DFT results

Compound, Symmetry, Theory, G0W0-BSE energy of the first direct exciton [eV], Computed excitonic binding energy entering the optical bandgap [eV]
KAuS2, "P4/mbm, tetragonal", G0W0 with the Bethe-Salpeter equation (from r2SCAN), 2.16, 0.51